First-principles data

Formula & System & Method & Remark & Binding energy Eb of the tin 3d5/2 level with respect to the vacuum level of the surface without adsorbates (calibrated to one measured line) [eV] \\
\hline
hydroxylated (0001) slab of wurtzite ZnO (bridging OH: 5.6 nm⁻²) & Sn atom (in C8H21N2Sn; bonded to 2 N and C, and to 2 O of the surface) of the adsorbed product of the step O-H* + Sn(tBu)(NMe2)3 → O-Sn(tBu)(NMe2)2* + HNMe2, surface coverage 0.92 nm⁻² & HSE06 ΔSCF on r²SCAN+rVV10 geometries & its lab check passed, but had no case like this; the slab has an unscreened polarization field; the slab's own field lowers the top's lines by roughly 0.2 eV against the substrate's; its calibration, in a metal, may not carry over; the product may have lower forms & 489.27 \\